Computed values

At the r2SCAN with HSE06 band edges level, As at the P position in palladium diphosphide (space group #15) (under the most favorable growth conditions for the defect) shows a formation energy ΔE<sub>f</sub> with the Fermi level at the center of the bandgap of 0.16 eV.